According to PBEsol ΔSCF on r2SCAN+rVV10 geometries, a surface Ru atom (bonded to 9 Ru, and to O of the adsorbate; level with the adsorbate-free surface's top heavy atom; one of 2 alike) beside intact adsorbed CF3COOH on clean Ru(0001) surface (areal coverage of 0.99 per square nanometer) (remark: its lab check passed, but had no case like this) has a Ru 3d5/2 core-electron binding energy (CEBE) from EF on a scale anchored to one measured line of 279.83 eV and a XPS chemical shift of Ru 3d5/2 from the substrate component of -0.16 eV. At the PBEsol ΔSCF on r2SCAN+rVV10 geometries level, a surface Ru atom (bonded to H, 6 Al and 4 Ru; level with the adsorbate-free surface's top heavy atom; one of 2 alike) beside intact adsorbed Zr(NMe2)4 on clean (110)-oriented RuAl surface (areal coverage of 1.00 per square nanometer) (remark: its lab check passed, but had no case like this; its calibration, in a metal, may not carry over) shows a Ru 3d5/2 core-electron binding energy (CEBE) from EF on a scale anchored to one measured line of 278.58 eV.